{"formula": "GaN", "case": "point defect Rh(Ga), spin state with total moment 1 μB for defect charge +1 and 2 μB for defect charge 0", "xc": "r2SCAN + one-dimensional multiphonon theory with HSE06 coupling", "remark": "from an extrapolated curve; such values missed their lab check badly, and real capture can be far faster", "direct multiphonon hole capture cross-section at 300 K, charge state 0 [cm²]": 2.6e-16}